Computed values

Si(100)-(2×1), with one H on each dimer atom, after 3.4 exchanges per nm² of H for F, one impact of a neutral 25 eV Ar atom, incident along the normal, on a line that passes 1.44 Å from F 1.5 Å above the top and 1.75 Å from Si at the top, slab at 0 K, depths below the host's highest atom, negative above it by r2SCAN molecular dynamics (remark: one trajectory, not a mean) => kinetic energy of the impinging particle at a simulation time of 39 fs 15.30 eV, kinetic energy of the impinging particle at a simulation time of 46.4 fs 11.68 eV, kinetic energy of the impinging particle at a simulation time of 79.4 fs 5.61 eV, kinetic energy of the impinging particle at a simulation time of 143.9 fs 3.06 eV, kinetic energy of the impinging particle at a simulation time of 190.4 fs 4.03 eV, kinetic energy of the impinging particle at a simulation time of 244.4 fs 4.42 eV
fluorinated m-HfO₂(1̄11) (18.3 F/nm²), one impact of a neutral 25 eV Kr atom, normal incidence, impact parameters 1.14 Å to F (1.0 Å above the surface) and 1.30 Å to Hf (0.5 Å below), slab at 0 K, depth measured from the topmost host atom, positive inward by r2SCAN molecular dynamics (remark: the total energy wasn't well conserved; one trajectory, not a mean) => kinetic energy of the impinging particle at a simulation time of 55.2 fs 4.83 eV, kinetic energy of the impinging particle at a simulation time of 74.2 fs 3.00 eV, kinetic energy of the impinging particle at a simulation time of 134.2 fs 2.45 eV, kinetic energy of the impinging particle at a simulation time of 181.8 fs 3.19 eV, kinetic energy of the impinging particle at a simulation time of 205.8 fs 3.31 eV, kinetic energy of the impinging particle at a simulation time of 253.8 fs 3.42 eV